DFT results

Compound	Functional	W_sep [J m⁻²]	Minimum distance across the interface d_min [Å]	Interface dipole [eV]
KPrS2 (10-14) [R-3m] covered by molybdenum trioxide (100) [Pnma]	r²SCAN+rVV10	0.463	2.55	1.57